Relaxed structures from a DFT study of the Sb vacancy at the Al core of the 30° Shockley partial in AlSb (F-43m)

They can include metastable forms and reference structures, such as a clean host or a free molecule. Learned potentials proposed many of the starting structures, and made any amorphous part.

The defect in the perfect supercell (Al288Sb287, charge -1), relaxed in r2SCAN:
575
Lattice="22.7057 -21.4071 0 22.7057 21.4071 0 0 0 17.4789" pbc="T T T"
Sb 22.706 -18.73 -0.002
Sb 17.659 -15.162 0
Al 20.182 -14.271 -0.001
Sb 12.615 -11.594 0
Sb 20.181 -11.595 0.001
Al 15.138 -10.702 0
Al 22.706 -10.704 0.002
Sb 15.141 -8.025 0
Sb 22.7 -8.028 0.012
Sb 30.265 -8.005 0.035
Al 10.093 -7.133 -0.001
Al 17.666 -7.133 0.002
Al 25.224 -7.139 0.021
Sb 17.664 -4.456 -0.001
Sb 25.237 -4.462 0.014
Sb 40.364 -4.455 0.007
Sb 32.755 -4.406 0.041
Al 20.191 -3.569 0.004
Al 27.769 -3.58 0.01
Al 35.272 -3.558 0.046
Sb 20.188 -0.892 -0.001
Sb 27.755 -0.9 0.014
Sb 35.316 -0.883 0.006
Sb 42.888 -0.891 0.002
Al 0 0.002 -0.001
Al 22.714 -0.005 0.005
Al 30.277 -0.006 0.012
Al 37.835 0.003 0.007
Sb 30.274 2.672 0.008
Sb 37.842 2.679 0.003
Al 25.234 3.561 0.004
Al 32.796 3.565 0.004
Al 40.364 3.569 0.001
Sb 32.797 6.242 0.002
Al 27.753 7.13 0.001
Al 35.319 7.136 0.001
Al 30.274 10.703 -0.001
Sb 15.138 13.359 0.03
Sb 30.275 13.38 -0.001
Sb 25.229 16.948 -0.001
Al 20.184 17.841 0
Sb 33.965 -7.951 1.93
Al 34.055 -10.626 2.046
Al 13.861 3.626 2.143
Sb 13.838 6.317 2.098
Sb 16.366 9.824 2.136
Al 21.444 -17.837 2.184
Sb 21.446 -15.161 2.184
Sb 29.017 -15.152 2.174
Al 16.398 -14.27 2.186
Al 23.97 -14.268 2.182
Sb 16.399 -11.594 2.186
Sb 23.972 -11.593 2.185
Sb 31.542 -11.57 2.155
Al 11.354 -10.702 2.185
Al 18.923 -10.702 2.187
Al 26.498 -10.7 2.18
Sb 11.356 -8.025 2.185
Sb 18.924 -8.025 2.191
Sb 26.488 -8.025 2.206
Al 13.881 -7.133 2.186
Al 21.449 -7.136 2.199
Al 29.016 -7.137 2.217
Al 36.493 -7.122 2.165
Sb 6.308 -4.457 2.183
Sb 13.88 -4.456 2.183
Sb 21.452 -4.46 2.192
Sb 29.011 -4.459 2.213
Sb 36.577 -4.45 2.196
Al 8.832 -3.561 2.182
Al 16.404 -3.563 2.185
Al 23.98 -3.574 2.199
Al 31.528 -3.55 2.232
Al 39.096 -3.563 2.193
Sb 1.262 -0.89 2.184
Sb 8.832 -0.884 2.179
Sb 16.401 -0.886 2.178
Sb 23.974 -0.896 2.194
Sb 31.528 -0.877 2.212
Sb 39.102 -0.888 2.189
Al 3.785 0.006 2.182
Al 11.356 0.014 2.177
Al 18.927 0.001 2.183
Al 26.5 -0.009 2.2
Al 34.054 0 2.196
Al 41.625 0.002 2.187
Sb 3.787 2.681 2.181
Sb 11.353 2.691 2.171
Sb 18.923 2.677 2.175
Sb 26.494 2.669 2.192
Sb 34.058 2.678 2.191
Sb 41.627 2.678 2.186
Al 6.311 3.581 2.177
Al 21.448 3.564 2.183
Al 29.017 3.561 2.196
Al 36.579 3.569 2.189
Sb 21.444 6.241 2.175
Sb 29.014 6.239 2.189
Sb 36.581 6.245 2.187
Al 16.379 7.149 2.155
Al 23.968 7.13 2.183
Al 31.536 7.133 2.188
Al 8.833 7.165 2.163
Sb 23.966 9.808 2.179
Sb 31.536 9.811 2.185
Al 18.897 10.7 2.156
Al 26.49 10.699 2.184
Sb 18.915 13.377 2.18
Sb 26.489 13.377 2.183
Al 21.44 14.272 2.178
Al 29.012 14.273 2.183
Sb 21.443 16.948 2.185
Al 23.966 17.841 2.183
Al 32.819 -7.143 4.264
Sb 15.124 2.706 4.331
Sb 10.088 6.26 4.348
Sb 17.648 6.252 4.34
Al 12.604 7.177 4.311
Sb 20.168 9.814 4.345
Sb 12.583 9.856 4.262
Al 15.112 10.711 4.329
Sb 15.102 13.387 4.329
Sb 22.707 -18.729 4.368
Al 25.23 -17.834 4.366
Sb 17.661 -15.162 4.37
Sb 25.232 -15.159 4.366
Al 20.185 -14.269 4.37
Al 27.757 -14.264 4.362
Sb 12.615 -11.594 4.371
Sb 20.187 -11.593 4.371
Sb 27.76 -11.59 4.364
Al 15.138 -10.701 4.371
Al 22.714 -10.703 4.372
Al 30.288 -10.698 4.353
Sb 15.144 -8.024 4.373
Sb 22.715 -8.027 4.385
Sb 30.289 -8.023 4.391
Al 10.092 -7.133 4.368
Al 17.67 -7.133 4.379
Al 25.243 -7.141 4.398
Sb 10.093 -4.456 4.367
Sb 17.668 -4.456 4.371
Sb 25.237 -4.464 4.39
Sb 32.796 -4.466 4.398
Sb 40.361 -4.458 4.372
Al 5.045 -3.565 4.367
Al 12.617 -3.56 4.366
Al 20.195 -3.57 4.379
Al 27.764 -3.577 4.401
Al 35.311 -3.569 4.387
Sb 5.046 -0.889 4.367
Sb 12.615 -0.884 4.362
Sb 20.19 -0.893 4.371
Sb 27.758 -0.899 4.391
Sb 35.318 -0.892 4.38
Sb 42.887 -0.891 4.371
Al -0.002 0.002 4.369
Al 7.57 0.009 4.364
Al 15.134 0.024 4.352
Al 22.717 -0.007 4.38
Al 30.28 -0.004 4.404
Al 37.838 -0.001 4.376
Sb 7.57 2.684 4.362
Sb 22.71 2.671 4.37
Sb 30.275 2.673 4.388
Sb 37.842 2.677 4.373
Al 10.091 3.586 4.356
Al 17.654 3.577 4.353
Al 25.236 3.558 4.378
Al 32.798 3.564 4.379
Al 40.364 3.569 4.371
Sb 25.23 6.236 4.37
Sb 32.797 6.242 4.374
Al 20.173 7.137 4.353
Al 27.755 7.125 4.377
Al 35.32 7.136 4.372
Sb 27.752 9.805 4.37
Al 22.694 10.701 4.357
Al 30.274 10.702 4.37
Sb 22.699 13.378 4.364
Sb 30.274 13.379 4.369
Al 17.628 14.273 4.352
Al 25.223 14.271 4.366
Sb 25.227 16.947 4.368
Al 20.177 17.839 4.37
Sb 29.015 -15.158 6.547
Sb 31.538 -11.586 6.544
Al 34.061 -10.684 6.481
Sb 34.038 -8.014 6.522
Al 36.561 -7.148 6.535
Al 16.401 -3.558 6.55
Sb 8.83 -0.887 6.549
Sb 16.396 -0.88 6.538
Al 11.353 0.011 6.546
Al 18.923 0.004 6.55
Sb 11.351 2.686 6.54
Sb 18.918 2.68 6.539
Al 6.309 3.576 6.548
Al 13.871 3.588 6.524
Al 21.443 3.567 6.549
Sb 21.439 6.244 6.54
Sb 13.862 6.264 6.502
Al 8.834 7.149 6.54
Al 16.387 7.144 6.526
Al 23.964 7.132 6.55
Sb 16.386 9.819 6.515
Sb 23.961 9.81 6.544
Al 18.907 10.705 6.531
Al 26.485 10.701 6.55
Sb 18.9 13.382 6.538
Al 21.426 14.27 6.545
Al 21.444 -17.837 6.554
Sb 21.447 -15.161 6.554
Al 16.399 -14.27 6.556
Al 23.972 -14.268 6.553
Sb 16.401 -11.593 6.555
Sb 23.977 -11.592 6.556
Al 11.352 -10.704 6.555
Al 18.926 -10.7 6.557
Al 26.507 -10.704 6.558
Sb 11.353 -8.026 6.554
Sb 18.939 -8.024 6.565
Sb 26.523 -8.029 6.579
Al 13.877 -7.132 6.554
Al 21.471 -7.138 6.579
Al 29.058 -7.149 6.606
Sb 6.306 -4.458 6.552
Sb 13.878 -4.455 6.551
Sb 21.459 -4.461 6.567
Sb 29.029 -4.473 6.587
Sb 36.575 -4.467 6.565
Al 8.83 -3.563 6.551
Al 23.989 -3.579 6.582
Al 31.56 -3.605 6.616
Al 39.091 -3.571 6.558
Sb 1.26 -0.892 6.553
Sb 23.979 -0.9 6.569
Sb 31.545 -0.92 6.583
Sb 39.101 -0.894 6.559
Al 3.783 0.004 6.552
Al 26.507 -0.017 6.582
Al 34.059 -0.01 6.571
Al 41.622 -0.001 6.556
Sb 3.785 2.679 6.551
Sb 26.496 2.663 6.567
Sb 34.058 2.669 6.563
Sb 41.627 2.676 6.556
Al 29.022 3.547 6.581
Al 36.579 3.565 6.56
Sb 29.015 6.229 6.565
Sb 36.582 6.242 6.557
Al 31.535 7.131 6.56
Sb 31.535 9.809 6.555
Sb 26.486 13.378 6.551
Al 29.01 14.272 6.552
Sb 21.439 16.947 6.554
Al 23.962 17.839 6.553
Sb 22.705 -18.731 8.738
Al 25.229 -17.836 8.737
Sb 17.661 -15.163 8.74
Sb 25.232 -15.162 8.737
Al 20.185 -14.269 8.739
Al 27.757 -14.266 8.736
Sb 12.614 -11.598 8.74
Sb 20.189 -11.592 8.74
Sb 27.765 -11.594 8.741
Al 15.137 -10.703 8.739
Al 22.716 -10.701 8.742
Sb 15.139 -8.026 8.739
Al 10.091 -7.133 8.738
Al 17.663 -7.131 8.74
Sb 10.092 -4.457 8.736
Sb 17.662 -4.453 8.737
Sb 40.356 -4.463 8.742
Al 5.043 -3.566 8.737
Al 12.615 -3.562 8.736
Al 20.189 -3.567 8.745
Sb 5.045 -0.891 8.736
Sb 12.614 -0.886 8.731
Sb 20.184 -0.89 8.737
Sb 42.885 -0.894 8.74
Al -0.004 0 8.739
Al 7.568 0.005 8.734
Al 15.137 0.009 8.726
Al 22.71 -0.003 8.746
Al 37.835 -0.007 8.745
Sb 7.569 2.679 8.732
Sb 15.133 2.684 8.711
Sb 22.705 2.674 8.736
Sb 37.842 2.671 8.743
Al 10.091 3.579 8.728
Al 17.657 3.572 8.724
Al 25.23 3.561 8.745
Al 40.363 3.567 8.741
Sb 17.653 6.248 8.713
Sb 25.227 6.24 8.736
Sb 32.796 6.234 8.743
Sb 10.088 6.251 8.726
Al 12.609 7.149 8.697
Al 20.176 7.136 8.724
Al 27.75 7.133 8.741
Al 35.318 7.131 8.742
Sb 12.602 9.817 8.666
Sb 20.176 9.813 8.716
Sb 27.748 9.81 8.736
Al 15.118 10.704 8.701
Al 22.699 10.701 8.728
Al 30.272 10.703 8.738
Sb 15.113 13.378 8.728
Sb 22.695 13.379 8.73
Sb 30.273 13.38 8.737
Al 17.632 14.268 8.726
Al 25.22 14.27 8.735
Sb 25.225 16.947 8.738
Al 20.172 17.837 8.739
Al 30.296 -10.707 8.755
Sb 22.754 -8.025 8.762
Sb 30.33 -8.034 8.792
Al 25.302 -7.148 8.792
Sb 25.261 -4.471 8.768
Sb 32.809 -4.513 8.805
Al 27.798 -3.601 8.794
Al 35.312 -3.588 8.761
Sb 27.771 -0.919 8.768
Sb 35.319 -0.906 8.754
Al 30.308 -0.063 8.795
Sb 30.286 2.63 8.764
Al 32.797 3.555 8.751
Al 32.885 -7.202 8.851
Al 21.442 -17.839 10.923
Sb 21.446 -15.162 10.923
Sb 29.018 -15.16 10.919
Al 16.396 -14.274 10.924
Al 23.972 -14.267 10.923
Sb 16.399 -11.596 10.924
Sb 23.975 -11.591 10.924
Sb 31.559 -11.581 10.937
Al 11.352 -10.703 10.923
Al 18.923 -10.702 10.923
Al 26.503 -10.7 10.928
Al 34.089 -10.637 10.851
Sb 11.353 -8.026 10.923
Sb 18.927 -8.025 10.923
Al 36.453 -7.17 10.876
Al 13.877 -7.132 10.923
Al 21.455 -7.138 10.927
Sb 6.306 -4.459 10.922
Sb 13.877 -4.456 10.921
Sb 21.454 -4.46 10.929
Sb 36.566 -4.486 10.944
Al 8.83 -3.564 10.921
Al 16.4 -3.561 10.922
Al 23.983 -3.575 10.94
Al 39.076 -3.58 10.924
Sb 1.26 -0.893 10.923
Sb 8.83 -0.889 10.92
Sb 16.396 -0.884 10.915
Sb 23.973 -0.897 10.93
Sb 39.098 -0.902 10.929
Al 3.783 0.002 10.922
Al 11.353 0.007 10.917
Al 18.922 0.003 10.921
Al 26.501 -0.014 10.941
Al 34.053 -0.024 10.944
Al 41.618 -0.005 10.925
Sb 3.785 2.677 10.921
Sb 11.352 2.681 10.912
Sb 18.919 2.679 10.912
Sb 26.493 2.666 10.928
Sb 34.057 2.658 10.933
Sb 41.625 2.673 10.925
Al 6.309 3.575 10.918
Al 13.875 3.575 10.899
Al 21.443 3.567 10.919
Al 29.017 3.559 10.928
Al 36.576 3.558 10.929
Sb 13.87 6.246 10.883
Sb 21.441 6.244 10.911
Sb 29.012 6.238 10.923
Sb 36.58 6.237 10.926
Al 16.391 7.136 10.898
Al 23.965 7.133 10.919
Al 31.534 7.133 10.925
Al 8.834 7.16 10.913
Sb 16.394 9.812 10.886
Sb 23.963 9.81 10.915
Sb 31.534 9.81 10.923
Al 18.913 10.697 10.904
Al 26.487 10.702 10.921
Sb 18.912 13.375 10.905
Sb 26.486 13.379 10.92
Al 21.436 14.27 10.918
Al 29.01 14.272 10.922
Sb 21.438 16.946 10.923
Al 23.962 17.839 10.923
Sb 26.602 -8.027 10.982
Sb 29.071 -4.491 10.986
Sb 31.567 -1.001 10.981
Al 29.182 -7.165 11.056
Al 31.641 -3.722 11.096
Sb 33.962 -8.006 11.186
Sb 12.598 9.797 13.025
Sb 15.123 13.342 13.022
Sb 22.702 -18.735 13.108
Al 25.226 -17.841 13.106
Sb 17.657 -15.168 13.109
Sb 25.225 -15.169 13.107
Al 20.181 -14.273 13.107
Al 27.749 -14.276 13.105
Sb 12.614 -11.595 13.108
Sb 20.183 -11.596 13.108
Sb 27.738 -11.609 13.108
Al 15.137 -10.702 13.108
Al 22.708 -10.704 13.108
Al 30.256 -10.717 13.133
Sb 15.14 -8.025 13.108
Sb 22.715 -8.028 13.109
Al 10.091 -7.133 13.108
Al 17.665 -7.132 13.108
Al 25.245 -7.143 13.116
Sb 10.092 -4.457 13.107
Sb 17.663 -4.455 13.107
Sb 25.244 -4.465 13.123
Sb 40.354 -4.465 13.108
Al 5.045 -3.566 13.107
Al 12.616 -3.562 13.106
Al 20.19 -3.568 13.111
Al 27.779 -3.591 13.148
Al 35.222 -3.616 13.1
Sb 5.045 -0.891 13.107
Sb 12.614 -0.886 13.103
Sb 20.185 -0.891 13.107
Sb 27.761 -0.908 13.123
Sb 35.31 -0.927 13.123
Sb 42.884 -0.897 13.109
Al 7.568 0.006 13.105
Al 15.137 0.011 13.102
Al 22.711 -0.004 13.113
Al 30.286 -0.013 13.113
Al 37.824 -0.019 13.111
Sb 7.568 2.679 13.103
Sb 15.132 2.688 13.093
Sb 22.707 2.673 13.105
Sb 30.276 2.667 13.11
Sb 37.837 2.662 13.113
Al 10.09 3.579 13.098
Al 17.658 3.57 13.097
Al 25.232 3.562 13.111
Al 32.796 3.563 13.113
Al 40.358 3.561 13.109
Sb 10.089 6.249 13.094
Sb 17.656 6.246 13.086
Sb 25.228 6.24 13.105
Sb 32.796 6.241 13.11
Al 12.612 7.141 13.07
Al 20.179 7.133 13.097
Al 27.752 7.13 13.108
Al 35.319 7.135 13.109
Sb 20.18 9.81 13.091
Sb 27.75 9.809 13.105
Al 15.112 10.653 13.078
Al 22.702 10.7 13.101
Al 30.273 10.703 13.108
Sb 22.702 13.377 13.102
Sb 30.273 13.38 13.107
Al 17.66 14.267 13.096
Al 25.226 14.271 13.106
Sb 25.227 16.947 13.107
Al 20.175 17.835 13.11
Al 22.701 21.404 13.108
Sb 30.447 -8.066 13.293
Sb 32.851 -4.805 13.282
Al 33.015 -7.723 14.382
Al 33.955 -10.274 14.937
Al 21.44 -17.842 15.293
Sb 21.44 -15.166 15.293
Sb 29.022 -15.153 15.286
Al 16.398 -14.271 15.293
Al 23.964 -14.274 15.291
Sb 16.399 -11.594 15.293
Sb 23.961 -11.6 15.295
Sb 31.572 -11.574 15.277
Al 11.353 -10.703 15.293
Al 18.923 -10.702 15.293
Al 26.485 -10.707 15.293
Sb 11.354 -8.026 15.293
Sb 18.927 -8.025 15.294
Sb 26.462 -8.034 15.313
Al 28.988 -7.172 15.334
Al 13.878 -7.133 15.293
Al 21.454 -7.137 15.297
Al 36.98 -6.998 15.265
Sb 6.308 -4.458 15.292
Sb 13.878 -4.456 15.291
Sb 21.451 -4.46 15.298
Sb 29.043 -4.48 15.323
Sb 36.542 -4.409 15.306
Al 8.831 -3.563 15.292
Al 16.402 -3.562 15.292
Al 23.979 -3.575 15.304
Al 31.581 -3.566 15.278
Al 39.109 -3.567 15.301
Sb 1.261 -0.891 15.293
Sb 8.831 -0.887 15.29
Sb 16.399 -0.885 15.287
Sb 23.973 -0.897 15.299
Sb 31.528 -0.889 15.301
Sb 39.097 -0.891 15.299
Al 3.785 0.004 15.292
Al 11.354 0.01 15.288
Al 18.925 0.001 15.291
Al 26.5 -0.009 15.303
Al 34.048 -0.005 15.295
Al 41.624 -0.005 15.295
Sb 3.787 2.679 15.291
Sb 11.352 2.684 15.283
Sb 18.921 2.678 15.284
Sb 26.493 2.669 15.297
Sb 34.058 2.674 15.298
Sb 41.623 2.672 15.294
Al 6.31 3.581 15.288
Al 13.871 3.588 15.28
Al 21.446 3.565 15.29
Al 29.017 3.559 15.297
Al 36.578 3.566 15.295
Sb 21.443 6.242 15.283
Sb 29.013 6.238 15.294
Sb 36.581 6.243 15.294
Sb 13.865 6.264 15.264
Al 16.392 7.134 15.271
Al 23.967 7.131 15.29
Al 31.535 7.133 15.295
Al 8.841 7.166 15.28
Sb 16.397 9.809 15.266
Sb 23.966 9.809 15.287
Sb 31.535 9.811 15.293
Al 18.917 10.695 15.277
Al 26.489 10.701 15.291
Sb 18.919 13.373 15.281
Sb 26.489 13.378 15.291
Al 21.443 14.27 15.287
Al 29.012 14.273 15.293
Sb 21.442 16.946 15.293
Al 23.966 17.84 15.293
Al 32.76 -7.045 17.018
Sb 12.492 9.996 17.227
Al 30.283 -10.675 17.445
Al 12.577 7.286 17.382
Al 15.068 10.675 17.42
Al 25.23 -17.834 17.475
Sb 25.231 -15.16 17.475
Al 27.755 -14.259 17.468
Sb 27.76 -11.586 17.471
Sb 10.093 -4.456 17.477
Al 5.047 -3.563 17.477
Al 12.617 -3.562 17.477
Sb 5.049 -0.887 17.476
Sb 12.616 -0.886 17.473
Al 7.572 0.013 17.474
Al 15.138 0.011 17.472
Sb 7.575 2.689 17.471
Sb 15.134 2.688 17.462
Sb 22.709 2.672 17.477
Al 10.098 3.593 17.466
Al 17.66 3.572 17.468
Sb 17.656 6.247 17.46
Sb 25.23 6.239 17.476
Sb 10.097 6.268 17.459
Al 20.18 7.132 17.467
Sb 20.181 9.809 17.464
Sb 27.752 9.808 17.477
Al 22.704 10.7 17.472
Sb 22.704 13.377 17.473
Al 17.675 14.279 17.469
Al 25.227 14.271 17.476
